Simulation summary

PdZrAs2(100) surface [P4/nmm, #129], film 3.9 angstroms in thickness by r²SCAN => surface energy per unit area 1.06 J m-2